Computed values

Q: What does r²SCAN give for La4N3F3 in Pmma?
A: The calculated band gap Eg is 0.47 eV.

Q: What does HSE06 give for TiPtSr2O5 in Pmm2?
A: The calculated band gap Eg is 1.76 eV.

Task: estimate the r²SCAN+rVV10 result for Rb2(OH)2·H2O in P1.
Answer: calculated band gap Eg 4.19 eV

Q: What does r²SCAN give for Ni7Co3Si2 in P-3m1?
A: The calculated band gap Eg is 0.00 eV.